harmonic transition-state theory on optB88-vdW//rev-vdW-DF2 run on N2H4* decomposition to NH2NH* + H* over Ir(111) in the presence of coadsorbed ethylcyclopentadienyl (EtCp) at 1.2 nm⁻², surface cell area 1.61 nm² (remark: the same calculation in rev-vdW-DF2 missed its lab check on clean surfaces' barriers; any barrier to entering the layer is left out) finished: log10 γ (reaction probability per gas-phase collision with the surface, no blocking by the layer, 300 °C) = 0.0
harmonic transition-state theory on RPBE//rev-vdW-DF2 run on reaction Ru(cymene)(chd)* → Ru(chd)* + cymene* on Ru(10-15) precovered with 5.9 O per nm², 1.69 nm² cell, chd: 1,3-cyclohexadiene, cymene: p-cymene (remark: the barrier may be far too high, as the path may not begin at the reactant's lowest pose; the layer rearranges into a higher form than its reference, and a lower one may exist; the search may have missed a lower arrangement of the layer; the path may rise further; only an estimate, as no saddle converged; may be too fast, as any rise to the separated fragments isn't counted) finished: log10 γ (reaction probability per gas-phase collision with the surface, no blocking by the layer, 300 °C) = -17.3
harmonic transition-state theory on rev-vdW-DF2 run on reaction NiCp(NO)* → Ni(NO)* + (Cp)* on Ni/Si-terminated NiSi(111) precovered with 2.6 N(CH3)2 per nm², surface cell area 1.16 nm² (remark: this method missed its lab check on clean surfaces' barriers; the layer rearranges into a higher form than its reference, and a lower one may exist; the path may rise further; only an estimate, as no saddle converged; may be too fast, as any rise to the separated fragments isn't counted) finished: log10 γ (reaction probability per gas-phase collision with the surface, no blocking by the layer, 300 °C) = -0.8
harmonic transition-state theory on optB88-vdW//rev-vdW-DF2 run on the reaction CH3CH2I* → C2H5* + I* on Mo(110) precovered with 5.3 Br per nm², 1.12 nm² cell (remark: the same calculation in rev-vdW-DF2 missed its lab check on clean surfaces' barriers; the layer rearranges into a higher form than its reference, and a lower one may exist; any barrier to entering the layer is left out) finished: log10 γ (reaction probability per gas-phase collision with the surface, no blocking by the layer, 300 °C) = 0.0
harmonic transition-state theory on optB88-vdW//rev-vdW-DF2 run on SiH3Cl* → SiH2Cl* + H* step on PtSi(011) with Si termination, axes b < a < c, and 17.7 Pt per nm² preadsorbed, surface cell area 1.58 nm² (remark: the same calculation in rev-vdW-DF2 missed its lab check on clean surfaces' barriers; the path may rise further; only an estimate, as no saddle converged; further bonds break past the saddle) finished: log10 of the probability of reaction per surface impingement from the gas at 300 °C = 0.0
harmonic transition-state theory on RPBE//rev-vdW-DF2 run on reaction Al(N(CH3)2)3* → Al(N(CH3)2)2* + N(CH3)2* on Al-terminated θ-CuAl2(001) precovered with 2.2 acac per nm², 1.83 nm² cell, acac: acetylacetonate (remark: the layer has a lower arrangement that the search missed; the surface itself rearranges; the layer rearranges into a higher form than its reference, and a lower one may exist; may be too fast, as any rise to the separated fragments isn't counted) finished: log10 γ (reaction probability per gas-phase collision with the surface, no blocking by the layer, 300 °C) = -33.9
harmonic transition-state theory on rev-vdW-DF2 run on SiCl4(ads) → SiCl3(ads) + Cl(ads) on Si-terminated NiSi2(111), PF3-precovered at 1.7 nm⁻², surface cell area 1.15 nm² (remark: this method missed its lab check on clean surfaces' barriers; any barrier to entering the layer is left out; only an estimate, as no saddle converged; may be too fast, as any rise to the separated fragments isn't counted) finished: log10 γ (reaction probability per gas-phase collision with the surface, no blocking by the layer, 300 °C) = -3.8
harmonic transition-state theory on RPBE//rev-vdW-DF2 run on the reaction Rh(acac)(cod)* → Rh(acac)* + cod* on Rh(211) precovered with 1.1 acac per nm², 1.78 nm² cell, acac: acetylacetonate, cod: 1,5-cyclooctadiene (remark: the barrier may be far too high, as the path may not begin at the reactant's lowest pose; close to its periodic image, so may depend on the cell's size; DFT didn't follow the whole path; may be too fast, as any rise to the separated fragments isn't counted) finished: log10 γ (reaction probability per gas-phase collision with the surface, no blocking by the layer, 300 °C) = -16.7
harmonic transition-state theory on RPBE//rev-vdW-DF2 run on reaction Ru(C6H6)(chd)* → Ru(cyclo[CH2CHCHCHCHCH])(C6H6)* + H* on Al-terminated RuAl(100) precovered with 22.3 Ru per nm², 1.61 nm² cell, chd: 1,3-cyclohexadiene (remark: the barrier may be far too high, as the path may not begin at the reactant's lowest pose; the saddle has no imaginary mode on a rigid slab; the program warned about an electronic state; the search may have missed a lower arrangement of the layer; DFT didn't follow the whole path; may be too fast, as any rise to the separated fragments isn't counted) finished: log10 of the probability of reaction per surface impingement from the gas at 300 °C = 0.0
harmonic transition-state theory on rev-vdW-DF2 run on splitting of surface-bound MoOCl4 into adsorbed MoOCl3 and one chlorine adatom on the silicon-terminated (112) face of tetragonal MoSi2 precovered with 7.3 hydrogen atoms per square nanometer, surface cell area 1.24 nm² (remark: this method missed its lab check on clean surfaces' barriers; the saddle has no imaginary mode on a rigid slab; the surface itself rearranges; the layer rearranges into a higher form than its reference, and a lower one may exist; any barrier to entering the layer is left out; may be too fast, as any rise to the separated fragments isn't counted) finished: log10 γ (reaction probability per gas-phase collision with the surface, no blocking by the layer, 300 °C) = 0.0
harmonic transition-state theory on optB88-vdW//rev-vdW-DF2 run on the reaction SiF3N(CH3)2* → N(CH3)2* + SiF3* on Si-terminated IrSi(011) (axes b < a < c) (remark: the same calculation in rev-vdW-DF2 missed its lab check on barriers) finished: log10 of the probability of reaction per surface impingement from the gas at 300 °C = -0.3
harmonic transition-state theory on RPBE//rev-vdW-DF2 run on MoF6(a) → MoF5(a) + F(a) on Si-terminated Mo3Si(110) predosed to a coverage of 5.2 I atoms/nm², surface cell area 1.35 nm² (remark: any barrier to entering the layer is left out; may be too fast, as any rise to the separated fragments isn't counted) finished: log10 γ (reaction probability per gas-phase collision with the surface, no blocking by the layer, 300 °C) = -1.5
harmonic transition-state theory on r²SCAN+rVV10//rev-vdW-DF2 run on reaction Ni(CH2CHCH2)2* → Ni(CH2CHCH2)* + CH2CHCH2* on Ni-terminated δ-Ni2Si(100) (axes b < a < c) precovered with 2.9 N(CH3)2 per nm², surface cell area 1.05 nm² (remark: the same calculation in rev-vdW-DF2 missed its lab check on clean surfaces' barriers; the layer rearranges into a higher form than its reference, and a lower one may exist; DFT didn't follow the whole path; may be too fast, as any rise to the separated fragments isn't counted) finished: log10 γ (reaction probability per gas-phase collision with the surface, no blocking by the layer, 300 °C) = 0.0
harmonic transition-state theory on r²SCAN+rVV10//rev-vdW-DF2 run on SiH2I2(ad) → SiHI2(ad) + H(ad) on Co/Si-terminated CoSi(100) precovered with 20.5 × 10¹⁴ Co atoms/cm², surface cell area 1.17 nm² (remark: the same calculation in rev-vdW-DF2 missed its lab check on clean surfaces' barriers; the energy of spin polarization is rev-vdW-DF2's; the saddle is mainly another motion than the bond's breaking; the slab's lower magnetic state isn't used; further bonds break past the saddle) finished: log10 of the probability of reaction per surface impingement from the gas at 300 °C = 0.0
harmonic transition-state theory on RPBE//rev-vdW-DF2 run on splitting of surface-bound SiH2Cl2 into adsorbed SiHCl2 and one hydrogen adatom on the silicon-terminated (112) face of tetragonal WSi2 precovered with 8.0 chlorine atoms per square nanometer, surface cell area 1.24 nm² (remark: the layer has a lower arrangement that the search missed; the surface itself rearranges; counts from the reactant's rearranged layer; the top may be too high, as its layer is in a higher form than the reactant's; may include a further rebuilding of the surface) finished: log10 γ (reaction probability per gas-phase collision with the surface, no blocking by the layer, 300 °C) = -32.5
harmonic transition-state theory on RPBE//rev-vdW-DF2 run on decomposition of AlH(CH3)2* to Al(CH3)2* + H* on Al/Ni-terminated NiAl(110) preloaded with 3.7 (Cp)/nm², surface cell area 1.64 nm² (remark: the layer rearranges into a higher form than its reference, and a lower one may exist; any barrier to entering the layer is left out) finished: log10 γ (reaction probability per gas-phase collision with the surface, no blocking by the layer, 300 °C) = -5.6